Relaxed structures from a DFT study of these cases:
- H2 adsorbed on amorphous HfO2 with 6.7 OH per nm², carrying the product of Ru(chd)(CO)3 → Ru(chd)(CO)2* + CO
- the reaction Ru(chd)(CO)2* + H2 → Ru(chd)(CO)2(H2) (which leaves the surface) on amorphous HfO2 with 6.7 OH per nm², carrying the product of Ru(chd)(CO)3 → Ru(chd)(CO)2* + CO
- the reaction Ru(chd)(CO)2* + H2 → RuH(CO)2(chd·H)* (and then RuC8H10O2 leaves to the gas) on amorphous HfO2 with 6.7 OH per nm², carrying the product of Ru(chd)(CO)3 → Ru(chd)(CO)2* + CO
- the reaction Ru(chd)(CO)2* + H2 → Ru(chd)(CO)(H2)* + CO on amorphous HfO2 with 6.7 OH per nm², carrying the product of Ru(chd)(CO)3 → Ru(chd)(CO)2* + CO

They can include metastable forms and reference structures, such as a clean host or a free molecule. Learned potentials proposed many of the starting structures, and made any amorphous part.

A slab (C8H24Hf28O65Ru), relaxed in r2SCAN+rVV10 with the first 49 atoms held:
126
Lattice="11.0452 0 0 -0.3012 10.8186 0 0 0 30" pbc="T T F"
H 3.936 6.808 6
O 4.146 7.474 6.655
H 0.503 1.544 7.021
H 2.618 3.776 7.006
O 1.034 0.885 7.479
O 1.971 3.436 7.627
H 6.892 8.544 7.691
O 1.544 9.102 7.87
O 9.528 8.735 8.066
Hf 3.057 7.979 8.209
H 4.377 10.627 8.22
O 2.018 6.307 8.3
O 4.565 9.685 8.312
O 6.901 8.256 8.61
Hf -0.088 9.996 8.558
O 10.165 4.413 8.75
Hf 2.333 1.742 8.914
O 4.261 1.958 8.916
Hf 1.026 4.792 8.981
H 6.879 6.044 8.958
O 9.872 0.572 9.287
O 6.962 5.309 9.578
O 7.57 2.533 9.751
Hf 8.725 8.243 9.782
O 1.72 0.124 9.932
Hf 5.617 9.168 10.042
O 1.548 3.061 10.13
Hf 8.717 4.309 10.109
O 3.958 7.954 10.117
Hf 5.618 2.347 10.356
O 9.403 6.454 10.39
O 10.53 9.066 10.431
O 5.564 0.263 10.567
Hf 8.797 1.012 10.78
O 7.66 9.826 10.836
O 0.983 5.385 10.872
O 5.046 4.194 10.951
O 6.887 7.56 10.973
O 9.74 2.813 11.216
Hf 6.206 5.764 11.69
O 1.466 8.172 11.661
Hf 0.732 10.249 11.7
Hf -0.152 6.857 11.828
Hf 0.517 3.438 11.92
O 7.726 4.499 11.956
O 4.279 2.08 12.061
O 6.846 1.814 12.203
Hf 3.387 7.977 12.179
O 5.192 9.052 12.168
O 9.98 0.172 12.242
O 1.007 1.493 12.344
O 4.185 6.122 12.346
O 2.793 10.182 12.55
Hf 5.169 0.296 12.631
O 10.29 5.049 12.603
Hf 7.386 8.714 12.749
Hf 4.04 3.964 12.811
O 9.408 8.106 12.795
O 2.074 3.995 13.152
O 6.752 6.901 13.475
O 6.698 10.468 13.511
Hf 7.489 3.144 13.596
O 5.803 4.293 13.615
O 0.455 9.906 13.722
O 0.378 6.878 13.93
Hf 10.784 1.07 13.975
O 8.85 1.726 14.248
O -0.07 3.159 14.188
O 3.006 8.114 14.246
O 4.457 0.075 14.53
Hf 10.221 5.15 14.591
Hf 2.242 10.078 14.749
O 8.28 4.703 14.804
Hf 10.154 8.601 14.753
O 3.862 2.816 14.898
O 7.951 8.78 14.852
H 5.825 4.861 14.955
O 1.544 1.242 15.078
O 6.548 1.89 15.095
Hf 1.854 3.331 15.101
O 3.242 5.267 15.094
Hf 7.928 0.153 15.181
O 9.647 10.53 15.343
Hf 7.419 6.723 15.373
Hf 1.901 6.819 15.375
O 9.455 6.84 15.624
O 0.767 5.023 15.813
Hf 4.824 1.44 15.949
O 5.91 5.314 15.877
O 1.001 8.643 15.859
O 6.071 10.636 16.642
O 3.347 0.006 16.708
H 5.94 9.67 16.78
Hf 4.19 4.863 16.86
O 6.536 7.741 16.876
O 2.543 3.477 17.162
O 2.863 6.533 17.226
H 2.641 0.249 17.316
O 9.558 2.696 17.266
C 8.826 1.829 17.498
O 5.14 2.981 17.451
H 5.985 7.243 17.502
H 6.092 3.07 17.59
H 1.83 3.857 17.689
H 2.993 7.063 18.016
C 8.766 9.863 18.025
O 9.567 9.037 18.068
Ru 7.811 0.428 18.251
O 4.924 5.79 18.506
H 3.194 9.135 18.638
H 5.624 5.386 19.023
H 5.146 0.734 19.336
H 3.234 8.814 19.311
H 5.788 9.232 19.38
C 6.149 0.537 19.7
C 6.406 10.042 19.754
C 7.049 1.596 19.938
H 6.741 2.633 19.874
C 8.413 1.153 20.169
H 9.165 1.936 20.203
H 7.893 8.77 20.609
C 7.359 9.684 20.876
H 9.375 10.485 21.035
C 8.647 0.014 21.141
H 6.783 9.454 21.78
H 8.549 0.387 22.168

A slab (C8H22Hf28O65Ru), relaxed in r2SCAN+rVV10 with the first 49 atoms held:
124
Lattice="11.0452 0 0 -0.3012 10.8186 0 0 0 30" pbc="T T F"
H 3.936 6.808 6
O 4.146 7.474 6.655
H 0.503 1.544 7.021
H 2.618 3.776 7.006
O 1.034 0.885 7.479
O 1.971 3.436 7.627
H 6.892 8.544 7.691
O 1.544 9.102 7.87
O 9.528 8.735 8.066
Hf 3.057 7.979 8.209
H 4.377 10.627 8.22
O 2.018 6.307 8.3
O 4.565 9.685 8.312
O 6.901 8.256 8.61
Hf -0.088 9.996 8.558
O 10.165 4.413 8.75
Hf 2.333 1.742 8.914
O 4.261 1.958 8.916
Hf 1.026 4.792 8.981
H 6.879 6.044 8.958
O 9.872 0.572 9.287
O 6.962 5.309 9.578
O 7.57 2.533 9.751
Hf 8.725 8.243 9.782
O 1.72 0.124 9.932
Hf 5.617 9.168 10.042
O 1.548 3.061 10.13
Hf 8.717 4.309 10.109
O 3.958 7.954 10.117
Hf 5.618 2.347 10.356
O 9.403 6.454 10.39
O 10.53 9.066 10.431
O 5.564 0.263 10.567
Hf 8.797 1.012 10.78
O 7.66 9.826 10.836
O 0.983 5.385 10.872
O 5.046 4.194 10.951
O 6.887 7.56 10.973
O 9.74 2.813 11.216
Hf 6.206 5.764 11.69
O 1.466 8.172 11.661
Hf 0.732 10.249 11.7
Hf -0.152 6.857 11.828
Hf 0.517 3.438 11.92
O 7.726 4.499 11.956
O 4.279 2.08 12.061
O 6.846 1.814 12.203
Hf 3.387 7.977 12.179
O 5.192 9.052 12.168
O 9.974 0.163 12.243
O 0.995 1.48 12.332
O 4.177 6.115 12.333
Hf 5.16 0.298 12.639
O 10.289 5.045 12.591
O 2.807 10.181 12.553
Hf 4.027 3.995 12.778
O 9.395 8.097 12.785
Hf 7.373 8.711 12.755
O 2.084 3.902 13.158
O 6.733 6.891 13.471
O 6.684 10.463 13.531
Hf 7.479 3.124 13.609
O 5.779 4.249 13.609
O 0.463 9.897 13.716
O 0.375 6.878 13.915
Hf 10.791 1.065 13.969
O 8.852 1.712 14.239
O -0.078 3.156 14.186
O 3.01 8.112 14.242
O 4.446 0.132 14.545
Hf 10.21 5.147 14.576
Hf 10.152 8.585 14.726
O 8.269 4.696 14.803
Hf 2.247 10.082 14.756
H 5.795 4.851 14.933
O 7.937 8.762 14.856
O 3.196 5.233 15.022
O 1.567 1.226 15.06
O 6.564 1.871 15.124
Hf 1.836 3.321 15.145
Hf 7.942 0.148 15.191
O 3.886 2.87 15.195
O 9.652 10.508 15.324
Hf 7.404 6.686 15.371
Hf 1.909 6.809 15.37
O 9.445 6.834 15.619
O 0.736 5.051 15.802
O 5.873 5.297 15.851
O 0.984 8.628 15.856
Hf 4.887 1.379 16.055
O 3.098 10.713 16.711
Hf 4.152 4.719 16.8
O 6.218 10.676 16.796
O 6.575 7.652 16.938
H 6.066 9.721 16.96
O 10.134 2.387 17.078
O 2.333 3.586 17.217
O 2.915 6.48 17.183
C 9.261 1.689 17.389
H 8.858 8.841 17.368
H 2.481 10.812 17.442
H 5.989 7.118 17.499
O 4.913 2.835 17.586
H 1.625 4.13 17.582
H -0.154 10.3 17.67
H 3.101 6.944 18.002
C 8.993 9.505 18.216
Ru 8.092 0.605 18.374
H 5.163 2.855 18.511
O 4.903 5.573 18.479
C 10.416 9.886 18.561
H -0.068 8.976 18.805
H 5.63 5.172 18.963
C 7.226 2.063 19.145
H 7.187 8.674 19.112
C 8.007 9.374 19.228
H 0.315 0.938 19.469
C 10.753 0.067 19.727
O 6.838 2.975 19.747
C 9.354 0.528 20.082
C 8.012 10.349 20.247
H -0.133 10.438 20.616
H 9.315 1.375 20.762
H 7.261 10.374 21.026

A slab (H14Hf28O63), relaxed in r2SCAN+rVV10 with the first 49 atoms held:
105
Lattice="11.0452 0 0 -0.3012 10.8186 0 0 0 30" pbc="T T F"
H 3.936 6.808 6
O 4.146 7.474 6.655
H 0.503 1.544 7.021
H 2.618 3.776 7.006
O 1.034 0.885 7.479
O 1.971 3.436 7.627
H 6.892 8.544 7.691
O 1.544 9.102 7.87
O 9.528 8.735 8.066
Hf 3.057 7.979 8.209
H 4.377 10.627 8.22
O 2.018 6.307 8.3
O 4.565 9.685 8.312
O 6.901 8.256 8.61
Hf -0.088 9.996 8.558
O 10.165 4.413 8.75
Hf 2.333 1.742 8.914
O 4.261 1.958 8.916
Hf 1.026 4.792 8.981
H 6.879 6.044 8.958
O 9.872 0.572 9.287
O 6.962 5.309 9.578
O 7.57 2.533 9.751
Hf 8.725 8.243 9.782
O 1.72 0.124 9.932
Hf 5.617 9.168 10.042
O 1.548 3.061 10.13
Hf 8.717 4.309 10.109
O 3.958 7.954 10.117
Hf 5.618 2.347 10.356
O 9.403 6.454 10.39
O 10.53 9.066 10.431
O 5.564 0.263 10.567
Hf 8.797 1.012 10.78
O 7.66 9.826 10.836
O 0.983 5.385 10.872
O 5.046 4.194 10.951
O 6.887 7.56 10.973
O 9.74 2.813 11.216
Hf 6.206 5.764 11.69
O 1.466 8.172 11.661
Hf 0.732 10.249 11.7
Hf -0.152 6.857 11.828
Hf 0.517 3.438 11.92
O 7.726 4.499 11.956
O 4.279 2.08 12.061
O 6.846 1.814 12.203
Hf 3.387 7.977 12.179
O 5.192 9.052 12.168
O 9.957 0.164 12.262
O 0.98 1.478 12.338
O 4.173 6.113 12.328
O 2.797 10.178 12.549
Hf 5.153 0.3 12.634
O 10.298 5.037 12.595
Hf 7.383 8.697 12.744
Hf 4.026 4.005 12.767
O 9.406 8.091 12.79
O 2.089 3.87 13.16
O 6.733 6.885 13.467
O 6.69 10.459 13.488
Hf 7.481 3.125 13.61
O 5.774 4.243 13.609
O 0.451 9.903 13.728
O 0.391 6.871 13.917
Hf 10.79 1.063 13.99
O -0.07 3.154 14.23
O 3.018 8.109 14.24
O 8.86 1.724 14.26
O 4.432 0.15 14.533
Hf 10.225 5.152 14.58
O 8.282 4.698 14.801
Hf 10.157 8.594 14.752
O 7.942 8.763 14.834
Hf 2.248 10.084 14.76
H 5.797 4.865 14.926
O 3.203 5.198 15.014
Hf 7.914 0.128 15.14
O 1.574 1.224 15.069
O 6.564 1.865 15.093
Hf 1.864 3.328 15.162
O 3.905 2.859 15.303
Hf 7.419 6.693 15.376
Hf 1.93 6.801 15.374
O 9.63 10.519 15.393
O 9.459 6.838 15.618
O 0.748 5.049 15.819
O 5.881 5.307 15.845
O 0.994 8.619 15.859
Hf 4.931 1.324 16.087
O 3.116 10.677 16.71
O 6.248 10.7 16.71
Hf 4.188 4.671 16.804
O 6.639 7.645 16.954
H 6.154 9.771 16.998
O 2.349 3.589 17.246
O 2.961 6.456 17.167
H 6.052 7.143 17.54
H 2.514 10.731 17.456
O 5.043 2.8 17.615
H 1.677 4.165 17.629
H 3.162 6.916 17.985
H 5.416 2.8 18.497
O 4.905 5.527 18.495
H 5.642 5.194 19.01
